DFT-PBEsol run on Cd3 Mg4 Mn1 S4 Te4 [Cm], uniaxially strained by +4.5% along [010] finished: average electron effective mass = 0.18 mₑ
DFT-r2SCAN run on TiCu7 [P-6m2] finished: average DOS within approximately ±0.2 eV of the Fermi level = 0.495 states/eV per atom
DFT-r2SCAN run on O8 Pb2 Zr3 [C2/m] finished: heat of formation = -2.9 eV/atom
AM05 run on MgAsF5 [Immm] (remark: without LO-TO splitting) finished: highest Γ-point phonon frequency = 754 1/cm